Computed values

DFT-r2SCAN run on GaIn2RuBa (P4/mmm) finished: energy width ΔE of the hyperbolic window = 0.00 eV, ⟨ε2^inter⟩ (800–2500 nm) = 7.7